First-principles data

formula & symmetry & theory & atomic volume [A^3/atom] \\
\hline
Ta$_3$NbW$_2$Re$_4$ & I4/mmm & r2SCAN & 16.1 \\
Na$_2$Mg$_2$OS$_2$ & I4/mmm & r²SCAN+rVV10 & 16.4 \\
CaY(BO$_3$)(CO$_3$) & P2/c & r2SCAN & 12.2 \\
Pt$_2$CuIn & P4/mmm & HSE06 & 15.5 \\
Na$_5$InC$_{12}$(BH$_4$)$_2$ & P2$_1$/m & r²SCAN+rVV10 & 11.6 \\
LuBiO4 & I41/amd & HSE06+D3 & 14.6 \\
Al2H6B3C3P5O20 & Cc & HSE06 & 11.1 \\
GaSb2S4Cl & P21/m & r²SCAN+rVV10 & 25.5 \\
Hf$_3$TeO$_8$ & P2$_1$/c & r2SCAN & 12.4 \\
Rb$_{17}$Na$_6$InAl$_8$F$_{48}$ & Fm$\bar{3}$m & r2SCAN & 15.1 \\
In12Ga11Si2P23 & Cm & r²SCANh & 22.8 \\
RbInMo$_8$O$_{16}$ & P$\bar{1}$ & r2SCAN & 13.8 \\
BiTa3Te5 & Cm & r²SCAN+D4 & 27.0 \\
InAl$_2$Sb$_3$ & P6$_3$mc & r²SCAN+rVV10 & 30.9 \\
Ni19FeO20 & C2/m & r²SCAN+U & 9.2 \\
LiMgB$_3$C$_3$ & R$\bar{3}$c & r2SCAN & 8.8 \\